DFT results

Within DFT (LDA), InB2N3 (C2/m) (remark: doubtful: it includes the strain energy of another functional's geometry) is found to have a formation enthalpy of -0.64 eV atom⁻¹. Bi2RuFeO6 (C2/m, no. 12) (1.5 GPa) was studied in DFT (PBEsol), where its density of states N(E) averaged over approximately E_F ± 0.2 eV equals 0.600 states/eV per atom, its spin polarization near the Fermi level equals -34.46 % and its maximum local spin moment equals 2.979 μB.